gaseous GeH2FCl⁻, doublet, anion of: chlorofluorogermane; ωB97X-D3(BJ); H–Ge–H angle: 109 deg
gaseous GeH2MeCl⁺, doublet, cation of: chloro(methyl)germane; ωB97X-D3(BJ); H–Ge–H angle: 124 deg